First-principles data

substitutional N on the O site in amorphous Ga-Zn-O (Ga:Zn = 1:5), at an O site originally bonded to Ga at 1.80 Å, Ga at 1.82 Å, Zn at 1.96 Å, Fermi level at the conduction band minimum, against ½N2 and ½O2 by DD-PBE0 (remark: a learned potential made the glass; not checked against measurements, and a related check on crystals missed; one site in one model) -> formation energy (charge -1) 3.53 eV
tantalum(IV) carbide [Fm-3m], one H atom captured by the C monovacancy, H next to 6 Ta, including the vacancy's formation, H taken from H2 gas, removed C referred to the pure element by r²SCAN+rVV10 on rescaled r²SCAN geometries (remark: not checked against measurements) -> solution energy (without zero-point energy) 0.72 eV, solution energy (with zero-point energy from r2SCAN) 0.69 eV
amorphous InGaZnO4 generated with a cooling rate of 270 K/ps, O atom (bonded to 1 In and 2 Ga; 3.89 Å from the defect) at interstitial H (charge +1; as a hydroxyl; nearest metals Ga at 2.4 Å, Zn at 2.6 Å, Ga at 2.6 Å, In at 2.7 Å and In at 2.7 Å) by LAK on r²SCAN geometries (remark: such values missed their lab check; a learned potential made the glass) -> quadrupole coupling C_Q of ¹⁷O 4.87 MHz
4H-carborundum [P6_3mc], Ti interstitial (Ti_i), 4H polytype, charge +2, spin 1, about C3v symmetry, nucleus: Si with 4 C at 1.78 to 2.05 Å and 1 Ti at 2.22 Å, 2.22 Å from the atom with the most spin, mean of 3 alike by PBEsol on HSE06 geometries (remark: the isotropic part lacks core polarization) -> isotropic ²⁹Si hyperfine coupling a -11.1 MHz, axial ²⁹Si hyperfine coupling b (A∥ = a + 2b) -2.91 MHz
clean α-Al2O3(0001), Cl atom (bonded to Al of the surface) of the adsorbed product of the step MoCl5 → MoCl4* + Cl*, coverage 0.73 per nm² by r²SCAN ΔSCF on r²SCAN+rVV10 geometries (remark: its lab check passed, but had no case like this; the product may have lower forms) -> core-level Cl 2p3/2 binding energy (from the vacuum level of the adsorbate-free surface, calibrated to one measured line) 203.48 eV
bond scission in a free Co(SiCl3)(CO)3 molecule to form Co(CO)3 and SiCl3 by r²SCAN-D4//ωB97X-D3(BJ) (remark: not checked against measurements; the double hybrid and the other functionals disagree) -> bond dissociation energy at 0 K 2.42 eV
InAs (F-43m) with Mg on 6.25% of the In sites (1.1×10²¹ cm⁻³), periodic array of neutral dopants, at the undoped r2SCAN+rVV10 lattice, no spin-orbit coupling by DFT (r2SCAN) (remark: not checked against measurements) -> Fermi level below the valence band edge 0.263 eV, Fermi level below the conduction band edge 0.552 eV
amorphous In-Ga oxide (In:Ga = 3:1), In atom (bonded to 5 O and 1 H; to 6 O without the defect; 2.03 Å from the defect) at an O vacancy holding one H (charge +1; as H on metal; the missing O was bonded to 3 In and 1 Ga; nearest metals Ga at 1.7 Å, In at 2.2 Å, In at 2.5 Å, Ga at 3.3 Å and In at 3.4 Å) by LAK on r²SCAN geometries (remark: such values missed their lab check, which had only other elements; a learned potential made the glass) -> quadrupole coupling C_Q of ¹¹⁵In 147 MHz
otherwise hydrogen-saturated 2×1 silicon (001) surface, band of the antisymmetric Si-H stretch of SiH2 bonded to Cl and Sn (one mode per cell) at the reacting site after the step SiH2Cl2(g) → SiH2Cl* + Cl* (at the two atoms of one dimer (bare Si and bare Sn)), 2.4 nm² cell by rev-vdW-DF2 (remark: not checked against measurements; the product may have lower forms) -> infrared intensity (per cell, field normal to the surface) 7.5 km/mol
amorphous SiO2 surface bearing 4.1 OH groups per nm², reaction O-H* + MoO2Cl2 → O-MoO2Cl* + HCl at a full inhibitor layer of acetic acid (bound by AcOH + OH* → C2H3O2* + H2O; 3.4 per nm²), less one molecule per cell,, 1.45 nm² cell, gas at 10 Pa by transition-state theory on rev-vdW-DF2//r²SCAN+rVV10 (remark: not checked against measurements; an unconfirmed saddle; one patch of a glass that a learned potential made; the separated products may be too high; the slab has a lower form; with estimated vibrations) -> log10 of the net rate per site in s⁻¹, ignoring competing reactions (250 °C) -1.2, log10 of the net rate per site in s⁻¹, ignoring competing reactions (400 °C) -1.1, log10 of the net rate per site in s⁻¹, ignoring competing reactions (550 °C) -0.9
layered hexagonal phase of Ga0.75Sc0.25N with a gadolinium cation fraction of 2.08%, constrained to stay flat, stress-free, one quasi-random Ga35Sc12GdN48 cell by HSE06 on r²SCAN+rVV10 geometries (remark: not checked against measurements) -> energy relative to the wurtzite phase 269.3 meV per formula unit
intermediate in the aqueous cleavage of the Si-H bond of Si(GeH3)(OH)2-H (a cluster model of SiGe) by OH⁻, 3 further explicit waters, etchant at 1 mol/L, associative path; at this point: adduct by B3LYP-D4/C-PCM -> Si-H distance (bond to the leaving group) 1.496 Å
In2O3 (Ia-3) with La on 3.12% of the In sites (9.5×10²⁰ cm⁻³), periodic array of neutral dopants, site beside 6 O, at the undoped r2SCAN lattice, site symmetry 2 by DFT (r2SCAN) (remark: not checked against measurements; another form is close in energy, and other methods may prefer it) -> mean nearest-neighbor distance of La 2.363 Å, shortest nearest-neighbor distance of La 2.292 Å, longest nearest-neighbor distance of La 2.427 Å, displacement of La from the lattice site 0.04 Å, mean nearest-neighbor distance of the replaced atom in the undoped host 2.189 Å, mean linear lattice strain if the cell were freed 0.386 %
isolated slab with 6 metal-atom layers built from bulk P42/nmc Hf0.5Zr0.5O2 in the (101) orientation, indexed on a 3.6 × 3.6 × 5.2 Å cell, Hf and Zr in alternate planes, bare, doped with 2 N for O and 1 O vacancy per 45 Å² cell, dopants in the middle layers by one-shot HSE06 on r²SCAN+rVV10 orbitals and geometries (remark: not checked against measurements; the doped film is only metastable) -> solution energy (taking up NH3 and giving off H2O) 2.667 eV per N
B at a subsurface interstitial site of Mo(110), 1.8 B atoms/nm², most stable site up to 2.15 Å deep by rev-vdW-DF2 -> vibrational frequency of B in the fixed host (lowest of three modes) 537 cm⁻¹, vibrational frequency of B in the fixed host (middle of three modes) 549 cm⁻¹, vibrational frequency of B in the fixed host (highest of three modes) 794 cm⁻¹
layered hexagonal phase of Ga0.75Sc0.25N with a boron cation fraction of 2.08%, constrained to stay flat, stress-free, one quasi-random Ga35Sc12BN48 cell by DFT (PBEsol) (remark: not checked against measurements) -> energy relative to the wurtzite phase 244.8 meV per formula unit
amorphous mixed oxide of indium, gallium and zinc in the atomic proportions 3:1:1, metal atom (of those within 4 Å) whose 1s level changes most at an O vacancy (charge +2) by HSE06 ΔSCF on r²SCAN geometries (remark: not checked against measurements; a learned potential made the glass; some sites include a lasting rearrangement of the glass) -> scatter (1σ) of the core-level Zn 2p binding-energy shift (over 5 sites where that is Zn) 0.25 eV
CH2NH on Si-terminated TiSi(210) (b < c < a setting) by rev-vdW-DF2 (remark: this method missed its lab check on binding energies) -> harmonic free energy of adsorption at 10 Pa (200 °C) -0.35 eV, harmonic free energy of adsorption at 10 Pa (300 °C) -0.07 eV, harmonic free energy of adsorption at 10 Pa (400 °C) 0.20 eV
pair of neutral Ar and Zn atoms in vacuum, lowest electronic state found, relative to the separate atoms by scalar-relativistic PBE0 (remark: not checked against measurements) -> interaction energy (1.1 Å apart) 54.37 eV, interaction energy (1.2 Å apart) 36.64 eV, interaction energy (1.3 Å apart) 24.78 eV, interaction energy (1.4 Å apart) 16.89 eV, interaction energy (1.5 Å apart) 11.66 eV, interaction energy (1.6 Å apart) 8.186 eV
amorphous HfF4, reaction Hf* + 4 F* + Sn(acac)2(g) → Hf vacancy + HfF3(acac)(g) + SnF(acac)(g) at a top Hf atom (originally bonded to 6 F), 1.39 nm² cell by RPBE//r²SCAN+rVV10 (remark: r2SCAN+rVV10 missed its lab check on which materials etch; one site of one small amorphous model) -> overall reaction energy per atom removed 0.19 eV
one Mg atom filling a single Al vacancy 2.5 Å beneath the Al/Sc-terminated (111) facet of Al3Sc by RPBE on rescaled rev-vdW-DF2 geometries (remark: the same calculation in rev-vdW-DF2 missed its lab check on pure metals) -> substitution energy (Mg taken from solid Mg, Al returned to solid Al) 0.63 eV, segregation energy (from the like site 4.9 Å deep, negative if this site is favored) 0.07 eV
gaseous NiI⁻, triplet, anion of: nickel monoiodide by r²SCAN-D4//ωB97X-D3(BJ) (remark: the singlet is spin-contaminated, so the true gap is probably about twice this; a ground state's spin is unsure) -> electronic energy of the singlet relative to the triplet 0.26 eV
pair of neutral V and Pb atoms in vacuum, lowest electronic state found, head-on collision, by centre-of-mass energy by scalar-relativistic LDA (remark: not checked against measurements; lacks spin-orbit coupling, which matters here) -> distance of closest approach (at 1 eV) 1.954 Å, distance of closest approach (at 3 eV) 1.859 Å, distance of closest approach (at 10 eV) 1.667 Å, distance of closest approach (at 30 eV) 1.434 Å, distance of closest approach (at 100 eV) 1.151 Å
SnF⁻ + OH dissociation channel of gas-phase SnF(OH)⁻ by ωB97M-V//ωB97X-D3(BJ) (remark: not checked against measurements) -> dissociation energy at 0 K 3.81 eV
bare AlN(10-10), F atom (bonded to Si; one of 2 alike) of intact adsorbed SiF4, coverage 1.08 per nm² by r²SCAN ΔSCF on r²SCAN+rVV10 geometries (remark: not checked against measurements; at best metastable, as a reacted form is lower; less sure, as electrons probably drifted into a level that the hole pulls down) -> core-level F 1s binding-energy shift (relative to F bonded to Si in gaseous SiF4) -0.55 eV, final-state (screening) part of the F 1s shift (relative to F bonded to Si in gaseous SiF4) -1.62 eV
gaseous RuMeCl3⁺, doublet, cation of: trichloro(methyl)ruthenium by ωB97X-D3(BJ) -> zero-point energy 1.097 eV, lowest harmonic wavenumber 24 cm-1, highest harmonic wavenumber 3189 cm-1
the reaction Si2H6* + F* → SiH3SiH2* + HF* on Si-terminated TaSi2(10-12) by rev-vdW-DF2 (remark: a lower path, on which other bonds change too, may exist; a much lower path may exist) -> Si-H distance in the transition state (breaking bond) 1.82 Å, H-F distance in the transition state (forming bond) 1.27 Å, magnitude of the transition state's imaginary frequency (rigid slab) 935 cm-1, net Bader charge on the adsorbate in the transition state -0.44 e, zero-point correction to the forward barrier -0.08 eV
clean Si(001)-(2×1) with one subsurface Sn atom just below the reaction site, reaction SiH4(g) → SiH3* + H* (dissociative adsorption) at the two atoms of one dimer (bare Si and bare Si), 2.36 nm² cell by r²SCAN+rVV10 -> Si-Si distance at the transition state (a bond that the reaction forms) 2.80 Å, H-Si distance at the transition state (a bond that the reaction forms) 1.59 Å, Si-H distance at the transition state (a bond that the reaction breaks) 1.73 Å, lower bound on the transition state's imaginary frequency 181 cm-1
gas-phase reaction HfI4 + SiF(OSiH3)3 → HfFI3 + SiI(OSiH3)3, second reactant: a molecular model of a fluoride; surface modeled: silica by ωB97X-D3(BJ) -> reaction entropy at 298 K and 1 bar 23.7 J/(mol K), zero-point contribution to the reaction enthalpy -2.0 kJ/mol
bare GaN(11-20), reaction GeH4(g) → GeH3* + H* (dissociative adsorption; GeH3 goes to the Ga atom and H to the N atom) at two bonded surface atoms (bare Ga and bare N), 1.14 nm² cell by r²SCAN+rVV10 -> length of the new Ge-Ga bond in the product 2.42 Å, length of the new H-N bond in the product 1.02 Å
Co⁻ + Cl channel of DEA to gaseous CoCl by ωB97M-V//ωB97X-D3(BJ) (remark: not checked against measurements; the double hybrid and the other functionals disagree) -> thermochemical threshold energy at 0 K 3.16 eV
loss of one H atom from adsorbed CHCHCHCH to the surface, forming CHCHCHC* and H*, on Si-terminated TiSi2 (C54) (111) by rev-vdW-DF2 (remark: not checked against measurements; the surface itself rearranges) -> reaction energy (each species adsorbed separately) 0.15 eV